DFT results

Calculations on a two-dimensional (2D) nanosheet of monoclinic Mo$_{2}$SeTe$_{3}$ (P2/m, no. 10) (thickness 1 layer) with r2SCAN meta-GGA (remark: doubtful: it includes the strain energy of another functional's geometry) yield an E$_{f}$ of -0.4 eV/atom.
With HISS, we obtain for a boron atom occupying a silicon lattice site ($\mathrm{B_{Si}}$) (site 1 of 2) in α-strontium metasilicate (1/6 substitution) a theoretical maximum bandgap in the neighbourhood of the Fermi energy of 3.843 eV, a theoretical HOMO-LUMO energy gap ΔE$_{HL}$ of 3.260 eV, a total spin moment per cell of 1 μ_B and a maximum site-projected spin moment of 0.385 μ_B.
With rVV10, we obtain for a neutral sulfur monovacancy ($\mathrm{V_{S}}$) in monoclinic Hf$_{2}$STe$_{3}$ (C2/m, no. 12) (36 atoms per supercell, pure elements as reference) a defect formation energy of 3.8 eV.
With r2SCAN meta-GGA, we obtain for a neutral indium monovacancy ($\mathrm{V_{In}}$) in cubic SrLaAuIn (F$\bar{4}$3m, no. 216) (calculated in a cell of 32 atoms) a mean density of states in a window of roughly ±0.4 eV centred on E$_{F}$ of 0.601 states/eV per atom.
With GGA-PBEsol, we obtain for orthorhombic Sc$_{4}$Ni$_{8}$Pt$_{8}$Zn$_{3}$Au (Fmm2, no. 42) an E$_{f}$ of -0.6 eV/atom.
Calculations on a tetragonal BaAgGaGe$_{2}$(100) slab (I$\bar{4}$m2, no. 119) (4.6 Å thin film) with TM yield a mean density of states in a window of roughly ±0.2 eV centred on E$_{F}$ of 0.567 states/eV per atom.
With r2SCAN meta-GGA, we obtain for an orthorhombic Pt$_{5}$Ni(010) slab (Cmmm, no. 65) (17.4 Å thin film) (remark: doubtful) a specific surface energy of 1.9 J/m².
With GGA-PBEsol, we obtain for orthorhombic GeSi$_{2}$ (Pmna, no. 53) a volume of 21 Å^3/atom.
Calculations on a two-dimensional (2D) nanosheet of monoclinic Mg$_{2}$VI$_{6}$ (C2/m, no. 12) (thickness 1 layer) with MACE-MPA-0+D3(BJ) (machine-learned potential) yield an E$_{f}$ of -1.1 eV/atom.
Calculations on a cobalt atom occupying a zinc lattice site ($\mathrm{Co_{Zn}}$) in hexagonal zinc telluride (P6$_{4}$22, no. 181) (1/12 substitution) with PBEsol+SOC (remark: doubtful: the moment doesn't fit the electron count, so bands are partly filled on this k-mesh) yield a total spin moment per cell of 2.873 μ_B, a maximum site-projected spin moment of 2.051 μ_B and a maximum magnitude of the site-projected orbital moment of 0.214 μ_B.
With HISS, we obtain for a tetragonal Rb$_{2}$AgAuH$_{6}$(100) slab (I4/mmm, no. 139) (5.8 Å thin film) (remark: doubtful: it includes the strain energy of another functional's geometry) a specific surface energy of 0.2 J/m².
With r2SCAN+rVV10, we obtain for the (11-20) surface of RhNiSi4 (R-3m) (3.9 Å film) a mean density of states in a window of roughly ±0.2 eV centred on E$_{F}$ of 0.405 states/eV per atom.
With rev-vdW-DF2, we obtain for monoclinic CuAl$_{2}$Se$_{3}$I (Cm, no. 8) an electron band mass of 0.17 m_0.
With EV93, we obtain for a hexagonal SrCu$_{2}$Sn(10$\bar{1}$0) slab (P6$_{3}$/mmc, no. 194) (7.6 Å thin film) a work function of 2.9 eV.
With BEEF-vdW, we obtain for Sr2ZnSb2 (Ibam) (remark: doubtful: it includes the strain energy of another functional's geometry) an E$_{f}$ of -0.8 eV/atom.
With BEEF-vdW, we obtain for monoclinic RuBi$_{2}$O$_{6}$ (C2/m, no. 12) a mean density of states in a window of roughly ±0.4 eV centred on E$_{F}$ of 0.326 states/eV per atom.
With HSE06 hybrid DFT, we obtain for a monoclinic SrCF(010) slab (C2/m, no. 12) (8.1 Å thin film) an E$_{vac}$ − E$_{CBM}$ of 0.9 eV.
With HSE06 hybrid DFT, we obtain for Hf substituting for Ti in TiSiO4 (F-43m) (12.5% Hf) a lattice parameter along the a axis of 7.910 Å, a ⟨d⟩ from the doped site to its 4 NNs of 1.913 Å and a relative variation of the volume per atom of 1.558 %.
With r2SCAN meta-GGA, we obtain for an orthorhombic Ga$_{3}$PAs$_{2}$(110) slab (Cmc2$_{1}$, no. 36) (11.6 Å thin film) an E$_{vac}$ − E$_{CBM}$ of 3.8 eV.
Calculations on a palladium atom occupying an antimony lattice site ($\mathrm{Pd_{Sb}}$) (6-fold site) in rhombohedral Sb$_{4}$Te$_{3}$ (R$\bar{3}$m, no. 166) (1/16 substitution) with rev-vdW-DF2 (remark: doubtful: it includes the strain energy of another functional's geometry) yield a substitution energy E$_{sub}$ of -0.1 eV.
With HSE06 hybrid DFT, we obtain for trigonal Mn$_{2}$ZnO$_{6}$ (P$\bar{3}$1m, no. 162) a mean density of states in a window of roughly ±0.2 eV centred on E$_{F}$ of 0.119 states/eV per atom, a degree of spin polarisation around E$_{F}$ of 100 % and a maximum site-projected spin moment of 2.618 μ_B.
With r2SCAN meta-GGA, we obtain for the (11-20) surface of CaAl2Si2-type BaMg2As2 (P-3m1) (8.9 Å film) a specific surface energy of 0.7 J/m².
With DFT-LDA, we obtain for Y5Mo2S12 (C2/m) (remark: doubtful: it includes the strain energy of another functional's geometry) an E$_{f}$ of -1.8 eV/atom.
In the lab, bulk MgTiO3 (geikielite, R-3) shows a band gap of 3.7 eV. With HISS, we obtain for the (100) surface of MgTiO3 (P-1) (10.0 Å film) a theoretical min. direct gap of 6.012 eV.